DFT results

## As₅LaSbY₅ [P1]
DFT (r2SCAN) results
average distance from As to its 6 nearest neighbors: 2.962 angstrom

## As₂Ca₃Hg₂P₂ [Cm]
DFT (r2SCAN) results
average distance from As to its 6 nearest neighbors: 2.887 angstrom
average distance from P to its 6 nearest neighbors: 2.848 angstrom

## Y2Sc6SbAs7 [Imm2]
DFT (r2SCAN) results
average distance from As to its 6 nearest neighbors: 2.805 angstrom